First-principles data

formula	space group	system	observed	theory	remark	result
Ca3Mg2Au3	P-31m	neutral Ca_Au center, 48-atom cell	-	hybrid DFT (HSE06)	-	density of states within about 0.4 eV of the Fermi level 0.450 states/eV per atom
BeZnTe2	-	slab model of the (010) surface, about 8 Å thick ({11-20} on the underlying hexagonal axes)	-	DFT (r2SCAN)	-	computed smallest direct gap 2.854 eV
NaBaAgSnSe4	I-4	Ca_Na center, 1 in 4	-	DFT (r2SCAN)	-	lattice constant a 7.495 Å; lattice constant c 8.400 Å; mean distance from the doped site to its 4 nearest neighbours 2.842 Å; change in volume per atom 0.928 %
BeCdHgTe3	Cm	(010)-oriented surface, 8.7 Å film	-	hybrid DFT (HSE06)	-	computed band gap 2.15 eV
Sr2RuGa3	P63/mmc	neutral V_Sr center, 36-atom cell	-	optPBE-vdW	-	density of states within about 0.4 eV of the Fermi level 0.598 states/eV per atom
CdI2	-	sheet	-	hybrid DFT (HSE06)	-	electron affinity 3.56 eV
alpha-Sn	-	Mo_Sn center, 1 in 32	-	r2SCAN+rVV10	doubtful: the average over energy may be far from the value at the Fermi level itself, and can even change the other way	density of states within about 0.4 eV of the Fermi level 0.102 states/eV per atom; spin polarisation near the Fermi level 31.93 %
Rh8Al	I4/mmm	(110)-oriented surface, 17.0 Å film	-	hybrid DFT (HSE06)	-	density of states within about 0.2 eV of the Fermi level 0.968 states/eV per atom
Lu2S2Te	Immm	-	-	PET-OMat-S (machine-learned potential)	-	formation energy -1.83 eV/atom
WAlO4	Cmmm	K_W center, 1 in 4	-	DFT (r2SCAN)	-	lattice constant a 6.416 Å; lattice constant b 6.581 Å; lattice constant c 3.017 Å; mean distance from the doped site to its 6 nearest neighbours 2.298 Å; change in volume per atom 7.238 %
SrMgH4	Cmc21	-	-	DFT (r2SCAN)	-	computed smallest direct gap 3.736 eV
Au4Bi4O4SeS3	Imm2	-	-	DFT (PBEsol)	-	formation energy -0.67 eV/atom
K2PbSeTe	P21/m	(010)-oriented surface, 9.0 Å film	-	HSEsol	-	ionization potential 4.14 eV
Hf3ZrTi2S4Se8	P1	-	-	HSE06+D3(BJ)	doubtful: the cell may not be fully relaxed	electron effective mass 0.55 m_e
Bi4As3	R-3m	neutral As_i center, 28-atom cell, Bi-rich	-	GAM	doubtful: it includes the strain energy of another functional's geometry	formation energy 0.67 eV
Mg3Sc2Au2Zn	P-4m2	Ga substituting for Zn, 1 in 4	-	SevenNet-0 (machine-learned potential)	-	substitution energy -0.23 eV
Sc5S7	C2/m	-	-	DFT (PBEsol)	-	density of states within about 0.4 eV of the Fermi level 0.243 states/eV per atom
PdCrO4	Cmmm	-	-	DFT (PBEsol)	-	density of states within about 0.2 eV of the Fermi level 0.383 states/eV per atom; spin polarisation near the Fermi level 25.31 %; largest spin moment on one atom 1.469 μB
Mn3Fe3PtNi	P4mm	neutral Fe_Ni center, 32-atom cell	-	DFT (r2SCAN)	doubtful: the cell may not be fully relaxed	net spin moment of the cell 85.36 μB; largest spin moment on one atom 3.783 μB
Pd7ZnSb2As2	I4/mmm	(001)-oriented surface, 14.9 Å film	-	DFT (r2SCAN)	doubtful	density of states within about 0.2 eV of the Fermi level 0.450 states/eV per atom
Ni4SnSiO8	F-43m	-	-	MACE-MPA-0 (machine-learned potential)	-	bulk modulus 181 GPa
SO3	P21/c	Nb substituting for S, 1 in 8	-	r2SCAN+D3(BJ)	-	net spin moment of the cell 1 μB; largest spin moment on one atom 0.730 μB
Cd2TaNbO7	Cm	-	-	r2SCAN-L	-	electron effective mass 0.73 m_e
Ba4TeI4	C2/m	(010) surface, 4.9 Å film	-	HSEsol	doubtful: it includes the strain energy of another functional's geometry	surface energy 0.32 J/m2
TaTi2SnS8	C2/m	-	-	TM	-	density of states within about 0.4 eV of the Fermi level 0.372 states/eV per atom
Sn4SiGe5	Cm	neutral Si_Ge center (site 3 of 5), 30-atom cell	-	optB88-vdW	-	density of states within about 0.4 eV of the Fermi level 0.101 states/eV per atom
Ag7Cu2	C2/m	(100)-oriented surface, 4.3 Å film	-	DFT (r2SCAN)	-	work function 4.39 eV
AgAlTe2	I-42d	-	band gap 2.27 eV	DD-r2SCANH	-	computed band gap 2.26 eV
Nb3V3C4	Amm2	-	-	hybrid DFT (HSE06)	-	bulk modulus 285 GPa
wurtzite InN	-	Sb_N center, 1 in 18	-	hybrid DFT (HSE06)	-	computed gap between filled and empty levels 0.064 eV
Sr2CuO3	Immm	Pt_Cu center, 1 in 5	-	DFT (r2SCAN)	-	density of states within about 0.4 eV of the Fermi level 0.107 states/eV per atom
Fe8Co2Si	C2/m	-	-	hybrid DFT (HSE06)	-	density of states within about 0.4 eV of the Fermi level 0.300 states/eV per atom; spin polarisation near the Fermi level -30.27 %; largest spin moment on one atom 3.075 μB